Computed values

| formula | functional | remark | new Hf–Si bond length in the first product [Å] | Mayer bond order of the new Hf-Si bond in the first product | q_Hf (Hirshfeld, product 1) [e] |
|---|---|---|---|---|---|
| reaction HfCl4(g) + SiH2Cl2(g) → Hf(SiHCl2)Cl3(g) + HCl(g) | ωB97X-D3(BJ) | an atom bridges the metal and another atom in the product | 2.65 | 0.78 | 0.53 |